hydrogen-terminated Si(111) surface, reaction GeH4(g) + H* → GeH3* + H2(g) (exchange with a surface group; the molecule's Ge atom gives one of its own H atoms to the leaving group, and takes the surface's) at a surface Si atom, slab model with a 1.15 nm² lateral cell
functional: r2SCAN+rVV10
remark: the saddle covers only part of the step
change in activation energy on including ZPE, with the adsorbed state as the initial state: -0.12 eV
zero-point energy correction to the transition-state energy relative to the separated reactants: -0.09 eV